Simulation summary

* Mg2B2O5 in P-1: HSE06 hybrid DFT theoretical minimum direct band gap 7.26 eV
* MgMnTe4 in P2_1/c: r2SCAN meta-GGA density 5.65 g/cm³, energy relative to the most stable decomposition products 3 meV per atom, cohesive energy E_c 2.89 eV/atom
* Ni2AlO4 in Fd-3m, (1 0 0) facet: r2SCAN meta-GGA vacuum work function 5.59 eV
* Li2Ni2Si in R-3m: the RPA on formation and cohesion (on r²SCAN's orbitals) RPA atomization energy per atom 3.46 eV/atom, RPA energy of formation ΔE_f -0.294 eV/atom
* orthorhombic SrNbO3, (1 0 1) facet: r2SCAN meta-GGA γ_surf 1.40 J/m2
* Sr2NiNbO6 in Fm-3m: r2SCAN meta-GGA incompressibility 172 GPa
* ordered Cs0.75Li0.25Pb in Cmcm: HSE06 hybrid DFT theoretical minimum direct band gap 0.90 eV, theoretical E_g (with SOC) 0.73 eV
* YMn2O5 in Pbam: r²SCAN+U formation energy per atom -2.67 eV/atom
* Zr2GeTe in P6_3/mmc: r²SCAN, from the elastic constants polycrystalline longitudinal sound velocity 5.07 km s⁻¹, transverse elastic wave velocity v_t of the polycrystalline material 2.88 km s⁻¹, Debye characteristic temperature from elastic data 331 K
* MnAl2Si in P6_3/mmc: r2SCAN meta-GGA cell volume per atom 13.7 Å3/atom
* strontium thiogallate (SrGa2S4) in Cccm: r2SCAN meta-GGA theoretical bandgap energy 3.14 eV; vs experiment: SrGa2S4 (orthorhombic, Fddd): band gap = 4.4 eV
* Ga4SnO7 in Pmn2_1: DD-r²SCANH with spin-orbit coupling theoretical bandgap energy 5.10 eV